Calculated properties

Q: What does LAK on r2SCAN geometries give for an O atom (bonded to 2 In, 1 Ga and 1 Zn at 1.89 to 2.22 Å) in InGaZnO4 in the amorphous phase (no defects, quench #7) (remark: such values missed their lab check; a learned potential made the glass)?
A: The ¹⁷O quadrupole coupling C_Q (eQV_zz/h) is -3.23 MHz.